Calculated properties

According to SG4, K4AgAuP2 (space group C2/m) has a theoretical largest energy gap near the Fermi level of 0.989 eV and a theoretical ε(lowest unoccupied) − ε(highest occupied) of 0.989 eV.

At the rev-vdW-DF2 level, VTa2NbC4 (space group R-3m) shows an electronic DOS in a window of about ±0.4 eV centered on the Fermi energy of 0.397 states/eV per atom.

At the r²SCAN level, the (110) face of YAu₈Al₂ (space group C2/m) (t_film = 12.1 Å) shows a mean nearest-neighbour (NN) spacing of 2.623 Å, an extent of the slab's atomic coordinates along the surface normal of 11.24 Å and a shortest nearest-neighbor distance of 2.485 Å.

At the GGA-PBEsol level, O_N in InGaAl₂N₄ (space group P4̄2c) (site fraction 1/16) shows a theoretical largest energy gap near the Fermi level of 1.744 eV and a theoretical ε(lowest unoccupied) − ε(highest occupied) of 0.000 eV.

According to LDA, the (001) face of Cr₃Mn₄ (space group I4/mmm) (t_film = 9.7 Å) has a theoretical E_gap of 0.00 eV.

According to r²SCAN, neutral V_Ta in Ta₄CoSi (space group I422) (24-atom cell, chemical potentials of the pure elements) has a ΔEf of 4.02 eV.

At the r²SCAN level, the (100) face of YPdAs (space group Pnma) (t_film = 3.5 Å) shows a surface energy per unit area of 1.32 J m-2.

At the HSE06+D3 level, an atomically thin sheet of magnesium telluride (MgTe) (space group R3̄m) (1-layer slab) shows an ionization energy of 6.52 eV.

According to GGA-PBEsol, Ca₂Ni₂GaC (space group Immm) has a lowest ω_opt(Γ) (< 0 if imaginary) of 126.3 1/cm.

At the GGA-PBEsol level, Pt_Au in TiAu₂Al (space group Fm3̄m) (site fraction 1/16) shows a substitutional energy of -0.99 eV.

According to GGA-PBEsol, the (001) face of rock salt neptunium antimonide (t_film = 9.2 Å) has a surface energy per unit area of 0.84 J m-2.

At the rev-vdW-DF2 level, neutral Nᵢ in TiNbMo₂Al₁₂ (space group I4/mmm) (calculated in a cell of 32 atoms) shows an electronic DOS in a window of about ±0.4 eV centered on the Fermi energy of 0.339 states/eV per atom.

At the GGA-PBEsol level, the (112̄0) face of Co₄PdNi (space group P3m1) (t_film = 6.3 Å) shows a magnetic moment per atom of 1.35 μB per atom.

According to GGA-PBEsol, Zr_Hf in Hf₃N (space group R3̄c) (site fraction 1/24) has a substitutional energy of 0.00 eV.

According to r²SCAN50, a neutral Sb interstitial in In7AlAs3Sb5 (space group P3m1) (48-atom cell) has a theoretical ε(lowest unoccupied) − ε(highest occupied) of 0.000 eV.

According to BEEF-vdW, the (10-11) surface of hcp Ag (space group P63/mmc) (10.9 Å film) has an E_vac − EF of 4.47 eV. In experiments on Ag (phase not stated), the work function is 4.64 eV (one particular crystal face).